Computed values

Task: estimate the vdW-DF2 result for a V_Sb⁰ center (site 3 of 4) in ordered In₀.₈Ga₀.₂As₀.₂Sb₀.₈ in No. 44 (30-atom cell, μ_i = μ_i(pure element)) (remark: doubtful: it includes the strain energy of another functional's geometry).
Answer: ΔE_f 0.59 eV

Task: estimate the SG4 result for the (100) face of RbZnInAs₂ in No. 12 (20.2-Å-thick slab).
Answer: ionization potential (IP) 3.62 eV